Calculations on the ilmenite NiTiO3 (0001) surface (18.4 Å film) with DFT (PBEsol) yield a largest spin moment on one atom of 1.530 μB.
With DFT (PBE), we obtain for InGaAlN3 (P3m1) a lattice constant a of 3.299 Å and a lattice constant c of 16.24 Å.
Calculations on the PtNiSi2 (100) surface (#31) (10.5 Å film) with revPBE yield a work function of 4.65 eV.
Calculations on Sn substituting for In (site 2 of 2) in In (P63/mmc) (6.25% Sn) with PBE+D3(BJ) yield a density of states within about 0.4 eV of the Fermi level of 0.458 states/eV per atom.
With DFT-LDA, we obtain for Ga3Nb3N8 (#174) a volume of 14.1 Å³/atom.
Calculations on a neutral S vacancy in Pb2SSe (R-3m) (28-atom cell, from the pure elements) with optB88-vdW (remark: doubtful) yield a defect formation energy of 2.46 eV.
With DFT (PBE), we obtain for a sheet of Sb4S3Te3 an electron affinity of 4.71 eV.
Calculations on the point defect V_{Zn}^0 in L12 NbZn3 (32-atom cell, Zn-rich) with PET-MAD-S 1.6 (machine-learned potential) yield a defect formation energy of 2.04 eV.
Calculations on Sr2ZnWO6 (P21/c) with DFT-LDA yield a mean distance from Sr to its 8 nearest neighbours of 2.629 Å.
With vdW-DF, we obtain for the D022 VAl3 (100) surface (3.8 Å film) (remark: doubtful: it includes the strain energy of another functional's geometry) a surface energy of 1.80 J/m2.
Calculations on monoclinic Ga2O3 with PBE+D3 yield a calculated band gap of 2.29 eV. In experiments on Ga2O3 (C2/m), the band gap is 4.85 eV (300 K).
With PBE+D3(BJ), we obtain for ReMo3S3Se2Te3 (Cm) a density of states within about 0.4 eV of the Fermi level of 0.228 states/eV per atom and an energy of mixing from Mo4S3Se2Te3 and Re4S3Se2Te3 in the Cm structure of 5.840 meV/atom.
With DFT (PBEsol), we obtain for the point defect B_{i}^0 in Zr3Ti2Si3 (#193) (32-atom cell, from the pure elements) a defect formation energy of -0.70 eV.
With HSE06@PBE, we obtain for the point defect Si_{Ge}^0 (site 1 of 2) in Ge2SnSiO8 (#1) (36-atom cell) a calculated widest gap near the Fermi level of 5.255 eV and a calculated gap between filled and empty levels of 5.255 eV.
Calculations on Se substituting for Br in Mg3F2Br4 (I4/mmm) (1 in 16) with MACE-MPA-0 (machine-learned potential) yield a substitution energy of 1.80 eV.
Calculations on the chalcopyrite MgSiN2 (110) surface (9.8 Å film) with r2SCAN meta-GGA yield an electron affinity of 2.47 eV.
Calculations on a (110) film of SrS (about 8 Å thick, with Ca for the outermost Sr) with DFT (PBEsol) yield an electron affinity of 2.43 eV.
Calculations on the (110) surface of LiH (Fm-3m) (12.6 Å film) with rSCAN (remark: doubtful: it includes the strain energy of another functional's geometry) yield a surface energy of 0.79 J/m2.
Calculations on BaSrZrSnO6 (#216) with DFT (PBEsol) yield a density of 6.261 g/cm³, a mean distance to the nearest neighbour of 2.231 Å, a lattice constant a of 8.258 Å, a mean distance from Ba to its 12 nearest neighbours of 2.920 Å and a mean distance from Sr to its 12 nearest neighbours of 2.920 Å.
Calculations on the point defect Zr_{W} (site 4 of 4) in W3Mo (#65) (16.7% Zr) with DFT (PBEsol) yield a density of states within about 0.4 eV of the Fermi level of 0.576 states/eV per atom.
With HSE06@PBE, we obtain for the RbO (010) surface (#71) (11.9 Å film) an electron affinity of 1.23 eV.
With DFT (PBEsol), we obtain for the (10-10) surface of wurtzite GaAs (P63mc) (10.4 Å film) an electron affinity of 3.95 eV. Experiment gives GaAs (F-43m) an electron affinity of 4.07 eV (p-type).
Calculations on Cd2TeSe (P-4m2) with DFT (PBE) yield a volume of 32.6 Å³/atom.
Calculations on the point defect V_{Ge}^0 in Si2CGe (#160) (28-atom cell) with GFN1-xTB (tight binding) yield a density of states within about 0.4 eV of the Fermi level of 0.110 states/eV per atom.
Calculations on the GaAl2As3 (010) surface (#44) (12.1 Å film) with DFT (PBEsol) yield an electron affinity of 4.24 eV.
With DFT (PBEsol), we obtain for SrLa (#187) a lattice constant a of 3.852 Å, a lattice constant c of 6.443 Å, a density of 4.544 g/cm³, a mean distance to the nearest neighbour of 3.852 Å and a shortest distance between two atoms of 3.852 Å.
Calculations on the GaAl (100) surface (#39) (18.3 Å film) with DFT (PBEsol) yield a work function of 4.24 eV.
Calculations on the (10-10) surface of PtFe (R-3m) (3.9 Å film) with DFT (PBE) yield a surface energy of 1.80 J/m2.
Calculations on the point defect As_{Se} (next to 3 Ti) in TiPtSe4 (#164) (25% As) with MS2 yield a density of states within about 0.4 eV of the Fermi level of 0.339 states/eV per atom.
With AM05, we obtain for the point defect Bi_{Hf} in HfZrGeTiO8 (#82) (1 in 4) a calculated widest gap near the Fermi level of 2.298 eV and a calculated gap between filled and empty levels of 0.000 eV.
With RPBE, we obtain for the AgPS3 (010) surface (#12) (6.7 Å film) (remark: doubtful: it includes the strain energy of another functional's geometry) a surface energy of 0.03 J/m2.
With rev-vdW-DF2, we obtain for BeBrCl (#46) an energy of mixing from BeBr2 and BeCl2 in the Ibam structure of 2.938 meV/atom.